Formula & Symmetry & Functional & Result \\
\hline
BaV3B4O12 & No. 1 & r2SCAN+U shifted to the HSE06 gap & n (λ = 589 nm, E at 41° to c) 1.26; n (λ = 589 nm, E at 37° to a) 1.51; n (λ = 589 nm, E at 51° to c) 1.89 \\
AuRh2Sr6 & No. 162 & r2SCAN & n(Rh 4d) per atom summed over filled states 9.2; centroid of the occupied Rh 4d PDOS (E_F = 0) -1.48 eV; n(Au 5d) per atom summed over filled states 9.9; centroid of the occupied Au 5d PDOS (E_F = 0) -4.66 eV \\